First-principles data

vdW-DF-cx predicts that N (space group P-1) (at 3 GPa) (remark: doubtful) has a hole conductivity effective mass (directional harmonic mean) of 4.447 mₑ.
DFT-PBEsol gives Cd3Se2S (space group Pm) a hole conductivity effective mass (directional harmonic mean) of 0.200 mₑ.
revTPSS predicts that Cs2PtBi2 (space group Cmcm) (remark: doubtful) has a hole conductivity effective mass (directional harmonic mean) of 1.288 mₑ.
DFT-r2SCAN gives ZrGe3O8 (space group C2/m) a hole conductivity effective mass (directional harmonic mean) of 1.550 mₑ.